Task: estimate the DFT (PBEsol) result for HfSn (space group #62) (remark: doubtful).
Answer: density of states within about 0.2 eV of the Fermi energy 0.241 states/eV per atom

Task: estimate the DFT (r2SCAN) result for AuCu4Pd3 (space group #25) (remark: doubtful: the k-mesh, or the interpolation on it, may be too coarse).
Answer: density of states within about 0.2 eV of the Fermi energy 0.359 states/eV per atom

Q: What does LDA (VWN) give for HfTi3N4 (space group C2/m)?
A: The density of states within about 0.2 eV of the Fermi energy is 0.415 states/eV per atom.

Q: What does optB86b-vdW give for ReS4W (space group #187) (P = 1 GPa)?
A: The density of states within about 0.2 eV of the Fermi energy is 0.542 states/eV per atom, the DOS spin polarization near EF is 17.60 % and the largest on-site spin moment is 0.410 μ_B.

Task: estimate the DFT-LDA result for ReSe4W (space group #187).
Answer: density of states within about 0.2 eV of the Fermi energy 0.585 states/eV per atom and largest on-site spin moment 0.000 μ_B

Task: estimate the DFT (r2SCAN) result for Co2NiSi6 (space group P-3m1).
Answer: density of states within about 0.2 eV of the Fermi energy 0.207 states/eV per atom

Task: estimate the optB88-vdW result for AgAuCu4Sn4 (space group #6) (in the unit cell of Pd4AuAgSn4).
Answer: density of states within about 0.2 eV of the Fermi energy 0.369 states/eV per atom

Task: estimate the DFT (PBE) result for Si4C3Ge (space group P-4m2).
Answer: density of states within about 0.2 eV of the Fermi energy 0.181 states/eV per atom

Q: What does DFT (r2SCAN) give for Ag3Li (space group #139)?
A: The density of states within about 0.2 eV of the Fermi energy is 0.280 states/eV per atom and the mean Fermi velocity ⟨vF⟩ is 11.24 10⁵ m/s.

Q: What does DFT (PBEsol) give for Mo5W2 (space group #12) (P = 7.5 GPa)?
A: The density of states within about 0.2 eV of the Fermi energy is 0.557 states/eV per atom.

Task: estimate the RPBE result for Fe3Mn (space group #65).
Answer: density of states within about 0.2 eV of the Fermi energy 1.004 states/eV per atom, mean Fermi velocity ⟨vF⟩ 3.021 10⁵ m/s, DOS spin polarization near EF 46.15 % and largest on-site spin moment 2.292 μ_B

Q: What does DFT (PBEsol) give for Ni2InSb (space group Pmn21) (-4.5% uniaxial strain along [001])?
A: The density of states within about 0.2 eV of the Fermi energy is 0.482 states/eV per atom and the strain-induced change in total energy is 4.601 meV per atom.

Task: estimate the DFT (PBE) result for NbMn2Al (space group Fm-3m).
Answer: density of states within about 0.2 eV of the Fermi energy 0.771 states/eV per atom, mean Fermi velocity ⟨vF⟩ 2.249 10⁵ m/s, DOS spin polarization near EF -97.16 %, largest on-site spin moment 1.202 μ_B, Drude plasma energy ħω_p averaged over directions 2.923 eV and bulk resistivity × MFP, directional mean 14.49 10⁻¹⁶ Ω m²

Task: estimate the DFT (PBEsol) result for MoN4Nb2Zr (space group #10).
Answer: density of states within about 0.2 eV of the Fermi energy 0.288 states/eV per atom

Q: What does DFT (r2SCAN) give for AsBNP (space group #156)?
A: The density of states within about 0.2 eV of the Fermi energy is 0.248 states/eV per atom and the mean Fermi velocity ⟨vF⟩ is 4.395 10⁵ m/s.

Q: What does r2SCAN+rVV10 give for Se2Sn3Te4 (space group #156)?
A: The density of states within about 0.2 eV of the Fermi energy is 0.471 states/eV per atom.

Task: estimate the GFN1-xTB (tight binding) result for ordered Ge0.25Si0.75C (space group #160) (P = 15 GPa).
Answer: density of states within about 0.2 eV of the Fermi energy 0.104 states/eV per atom

Task: estimate the WC result for CuAuTe2 (space group R-3m).
Answer: density of states within about 0.2 eV of the Fermi energy 0.485 states/eV per atom and mean Fermi velocity ⟨vF⟩ 8.524 10⁵ m/s

Q: What does WC give for Si4Ti3V (space group #47) (under biaxial strain of -1.5% in the (010) plane)?
A: The density of states within about 0.2 eV of the Fermi energy is 0.627 states/eV per atom.

Task: estimate the PBE+SOC result for rock-salt CdO.
Answer: density of states within about 0.2 eV of the Fermi energy 0.040 states/eV per atom

Q: What does RPBE give for AlMnRuTa (space group #216)?
A: The density of states within about 0.2 eV of the Fermi energy is 0.854 states/eV per atom, the mean Fermi velocity ⟨vF⟩ is 2.045 10⁵ m/s, the DOS spin polarization near EF is -89.50 % and the largest on-site spin moment is 0.998 μ_B.

Task: estimate the DFT (r2SCAN) result for rock-salt LaSe (space group Fm-3m).
Answer: density of states within about 0.2 eV of the Fermi energy 0.592 states/eV per atom, mean Fermi velocity ⟨vF⟩ 7.020 10⁵ m/s, Voigt–Reuss–Hill shear modulus 34.55 GPa, E_VRH 90.02 GPa, elastic stiffness c11 182.9 GPa and elastic stiffness c12 22.68 GPa

Task: estimate the PW91 result for As3BiSe2Te4 (space group #44) (in the unit cell of BiP3Se2Te4).
Answer: density of states within about 0.2 eV of the Fermi energy 0.521 states/eV per atom

Task: estimate the DFT-LDA result for L12 FeNi3 (space group #221) (ε_[001] = +1%, uniaxial) (remark: doubtful).
Answer: density of states within about 0.2 eV of the Fermi energy 0.828 states/eV per atom